| formula | functional | remark | bond dissociation enthalpy at 298 K [kJ/mol] |
|---|---|---|---|
| gas-phase reaction FeCpCl(CO)2 → FeCl(CO)2 + Cp | CCSD(T)//PBE0-D3(BJ) | not checked against measurements; a ground state's spin is unsure; a large T1 diagnostic | 342.2 |